Computed values

Calculations on La3Pt6Cu2Au (C2/m) with r2SCAN meta-GGA (remark: doubtful: the cell and its end members may not have kept one structure) yield an excess enthalpy over a mechanical mixture of P4/mmm LaPt2Au and P4/mmm LaPt2Cu of 3.143 meV atom⁻¹.